Compound; Space group; Theory; Calculated width of the largest electronic gap close to EF [eV]; Calculated E_LUMO − E_HOMO [eV]; experiment
wurtzite zinc(II) oxide; P6₃mc; DFT-PBEsol; 0.650; 0.650; band gap = 3.3 eV (hexagonal)